Simulation summary

1. fluorinated wurtzite ZnO(10-10), with 11.9 F per nm², O atom (in C5H7O2; bonded to C, and to Zn of the surface; accepting an H bond from O) of reacted acetylacetone (enol) (split into C5H7O2 (on Zn) and H (on O)), coverage 0.75 per nm²: r2SCAN ΔSCF on r2SCAN+rVV10 geometries (remark: not checked against measurements; the surface is metastable, as it has a lower form; other products may be lower) core-level O 1s binding-energy shift (relative to O bonded to C in gaseous Hacac) 0.77 eV, initial-state part of the O 1s shift (relative to O bonded to C in gaseous Hacac) 2.03 eV, final-state (screening) part of the O 1s shift (relative to O bonded to C in gaseous Hacac) -1.26 eV
2. rocksalt-structured Zn0.67Mg0.33O with substitutional Si (2.08% of cation sites) and charge-compensating cation vacancies (2.08% of cation sites), stress-free, one quasi-random Zn30Mg16SiO48 cell: HSE06 on r2SCAN+rVV10 geometries (remark: not checked against measurements) highest filled level relative to the wurtzite phase's (aligned at the anions) -0.18 eV, lowest empty level relative to the wurtzite phase's (aligned at the anions) 0.59 eV
3. the product complex of the gas-phase protolysis NiCp(NO) + HCOOH → Ni(HCOO)(NO) + CpH, singlet: ωB97X-D3(BJ) (remark: spin-contaminated) Ni-C distance (bond that the reaction breaks) 2.30 Å, Ni-C Mayer bond order (bond that the reaction breaks) 0.59, H-O distance (bond that the reaction breaks) 2.57 Å, H-O Mayer bond order (bond that the reaction breaks) 0.00, Ni-O distance (bond that the reaction forms) 2.07 Å, Ni-O Mayer bond order (bond that the reaction forms) 0.82
4. amorphous In-Ga-Zn oxide (In:Ga:Zn = 1:4:1), In atom (bonded to 5 O and 1 H; to 5 O without the defect; 1.90 Å from the defect) at an O vacancy holding one H (charge -1; as H on metal; the missing O was bonded to 1 In, 1 Ga and 1 Zn; nearest metals Ga at 1.5 Å, In at 1.8 Å, Zn at 2.3 Å, In at 3.4 Å and Ga at 3.6 Å): HSE06 on r2SCAN geometries (remark: such values missed their lab check, which had only other elements; a learned potential made the glass; metals trap two of the electrons, and in HSE06 such forms are almost never as stable as charge +1) quadrupole coupling C_Q of ¹¹⁵In -118 MHz